Simulation summary

tetragonal PtAg (P4/mmm) by DFT-r2SCAN → cell volume per atom 16.2 Å³/atom